First-principles data

At the r2SCAN level, a (1 1 1) slab of Sm$_5$Zn$_4$In in P4/mmm, No. 123 shows a specific surface energy of 1.06 J m⁻².
According to r²SCAN+D4, ZrNb$_2$Te$_6$ in C2/m, No. 12 has a calculated density of 6.75 g/cm^3, a decomposition energy (negative if stable) of 58 meV/atom and a DOS at E$_F$ of 0.24 per eV per atom.
According to r2SCAN, CuCd$_2$AlTe$_4$ in I-42m, No. 121 has an optical dielectric constant calculated with r2SCAN of 8.12.
According to band alignment (HSE06, as a correction to r²SCAN+rVV10), a (10-11) slab of GdBN$_2$ in R-3c, No. 167 (against: InP) has a HSE06 conduction band offset relative to InP of 1.68 eV, a HSE06 valence band offset (hole barrier) from InP of 0.19 eV and a minimum band offset relative to InP (HSE06) of 0.19 eV.
According to r²SCAN+rVV10, the (101) surface of Rb2TiBr4F2 in I4/mmm (remark: the crystal distorts in a learned potential) has an electron affinity χ from a semilocal functional of 4.70 eV and an ionisation energy I at the semilocal level of 6.48 eV.
At the r²SCAN+rVV10 level, SrBiS2F in P4/nmm shows a calculated density of 5.58 g/cm^3, a decomposition energy (negative if stable) of -6 meV/atom and an atomization energy per atom of 4.33 eV atom⁻¹.
At the r2SCAN level, NbMoC in Fdd2, No. 43 shows an enthalpy of formation of -0.37 eV atom⁻¹.
According to r²SCAN+U+rVV10, O1-NiO$_2$ has a net spin moment of 0.00 μB/atom.